Computed values

tetragonal AuTiZn₂ (P4/mmm, tetragonal); DFT-PBEsol; mean atomic volume 15.2 Å³ per atom
triclinic Ag₁₂Au₄FeMn (P-1, triclinic); MACE-MPA-0 (machine-learned potential); Voigt–Reuss–Hill shear modulus 26.31 GPa; Hill-averaged Young's modulus 72.06 GPa; highest zone-center phonon frequency of the computed cell 163.1 cm-1; E_mix (ref. MnAu₂Ag₆ and FeAu₂Ag₆, both C2/m) 0.419 meV/atom; Poisson's ratio from the Hill-averaged bulk and shear moduli 0.369; polycrystalline longitudinal elastic wave velocity vl 3.323 km/s
Mo4S5SeTe2 (Pm), neutral Li interstitial, 24-atom cell, from the pure elements; rVV10; defect formation enthalpy ΔHf -0.84 eV
trigonal ordered WS₀.₅Se₀.₅Te (P3m1, trigonal), arsenic replacing selenium, 1 of 4 replaced; rev-vdW-DF2; substitutional energy 1.34 eV
rhombohedral Se₂Y₃ (R-3m, rhombohedral), neutral yttrium monovacancy (6-fold site), supercell of 35 atoms; DFT-r2SCAN; density of states within about 0.4 eV of the Fermi energy 0.803 states/eV per atom
ScPtGa (P31m), Cd substituting for Ga, 1 in 9; DFT-HSE06; substitutional energy 1.05 eV
Mn2Ni4Zn3 (C2/m); DFT-r2SCAN (remark: doubtful: it includes the strain energy of another functional's geometry); formation energy -0.22 eV atom⁻¹
tetragonal AlGe₄Pt₃Y₂ (P-4m2, tetragonal), indium replacing germanium (site 3 of 3), 1 of 16 replaced; DFT-r2SCAN; substitutional energy 0.87 eV
Ag3Sn, (100) film, about 9 Å thick ({11-20} on the underlying hexagonal axes); DFT-HSE06; E_vac − EF 4.20 eV
SrPdSb (I41md), (100) surface, 9.0 Å film; DFT-PBEsol; density of states within about 0.2 eV of the Fermi energy 0.634 states/eV per atom
monoclinic HfPtSe₂Te₂ (Cm, monoclinic), 2D sheet, layer count 3; r²SCAN+D3(BJ)-ATM; cleavage energy 0.29 J m⁻²
Hf6RuS (P-1); DFT-HSE06 (remark: doubtful: it includes the strain energy of another functional's geometry); formation energy -0.48 eV atom⁻¹
tetragonal AgMnZn (P4/nmm, tetragonal), neutral carbon interstitial, supercell of 24 atoms; DFT (LDA); density of states within about 0.4 eV of the Fermi energy 0.572 states/eV per atom; spin polarization ratio near the Fermi energy -19.33 %; total spin magnetic moment of the cell 22.41 Bohr magnetons; maximum local spin moment 3.238 Bohr magnetons
L12 FePd₃ (Pm-3m, cubic), tantalum replacing palladium, 1 of 24 replaced; DFT-r2SCAN (remark: doubtful: the average over energy may be far from the value at the Fermi level itself, and can even change the other way); density of states within about 0.4 eV of the Fermi energy 0.715 states/eV per atom; spin polarization ratio near the Fermi energy -48.90 %
hexagonal GaNaSi (P6₃/mmc, hexagonal); SevenNet-0 (machine-learned potential); formation energy -0.04 eV atom⁻¹
monoclinic As₂CrMoP₂ (Cm, monoclinic); HSEsol; calculated band gap 0.00 eV
(100)-oriented tetragonal Ni₅Rh₄ surface (I4/mmm, tetragonal), 7.7 Å thick; DFT-HSE06; net spin moment 1.11 μB/atom
Hf2PdCu2 (P4/mbm), (100) surface, 3.4 Å film; SevenNet-0 (machine-learned potential); surface energy 1.80 J m⁻²
InGaAl2P4 (P-4m2), neutral Al vacancy (site 2 of 3), 32-atom cell, from the pure elements; DFT-HSE06 (remark: doubtful: it includes the strain energy of another functional's geometry); defect formation enthalpy ΔHf 4.33 eV
Ag2In2GeSe6 (Cc), neutral Ag vacancy (site 1 of 2), 44-atom cell, from the pure elements; PET-MAD-S 1.6 (machine-learned potential); defect formation enthalpy ΔHf 0.64 eV
tetragonal Au₂InZn₂ (I4/mmm, tetragonal), neutral zinc-on-indium antisite, supercell size: 25 atoms, reference: pure elements; r²SCAN+SOC (remark: doubtful: it includes the strain energy of another functional's geometry); defect formation enthalpy ΔHf 0.47 eV
perovskite BaO₃Sn, tungsten replacing barium, 1 of 7 replaced; DFT-r2SCAN; length of lattice vector a 4.158 Å; change in cell volume per atom 1.968 %
monoclinic Ge₄Pd₂Sc₃ (C2/m, monoclinic), neutral scandium monovacancy (13-fold site), supercell of 27 atoms; DFT-HSE06; density of states within about 0.4 eV of the Fermi energy 0.353 states/eV per atom
(100)-oriented orthorhombic BaBr₃Rb surface (Pmmn, orthorhombic), 12.2 Å thick; HSE12s; VBM depth below vacuum 6.35 eV
Ga2SiSe (I-42d), S substituting for Se, 1 in 16; vdW-DF2; calculated largest gap near EF 0.802 eV; calculated HOMO-LUMO energy gap ΔEHL 0.802 eV
monoclinic AsGaIn₂P₂ (Pm, monoclinic), neutral indium monovacancy (site 2 of 4), supercell size: 24 atoms, reference: pure elements; MACE-MPA-0 (machine-learned potential); defect formation enthalpy ΔHf 2.91 eV
orthorhombic CoPS (Pmn2₁, orthorhombic); PET-OMat-S (machine-learned potential) (remark: without LO-TO splitting); highest-frequency Γ mode without LO–TO splitting 446 cm-1
orthorhombic BeC₁₆Mg₇ (Immm, orthorhombic), middle one of the dopant pairs; SCAN (remark: doubtful: it includes the strain energy of another functional's geometry); energy change ΔE on forming the pair from isolated defects -0.280 eV
(100)-oriented tetragonal MnO₄Ti surface (I-4m2, tetragonal), 7.4 Å thick; BLYP; VBM depth below vacuum 6.12 eV
tetragonal AgAl₉CuTi (P4mm, tetragonal), neutral aluminum monovacancy (next to 8 Al, 2 Cu and 2 Ti), supercell size: 24 atoms, reference: pure elements; PET-OMat-S (machine-learned potential); defect formation enthalpy ΔHf 0.98 eV
Ca2Ni2GaC (Immm), (100) surface, 8.0 Å film; DFT-r2SCAN; E_vac − EF 3.55 eV
K2NiF4-type Ba₂O₄Zr; r²SCAN+D3(BJ); calculated largest gap near EF 3.626 eV; calculated HOMO-LUMO energy gap ΔEHL 3.626 eV